{"compound": "trigonal YAuTe₂", "space_group": "P3̄m1, #164", "method": "DFT-PBEsol", "formation energy [eV/atom]": -0.81}
{"compound": "cubic WCo₃", "space_group": "Pm3̄n, #223", "system": "spin-restricted", "method": "hybrid DFT (HSE06)", "calculated band gap [eV]": 0.00}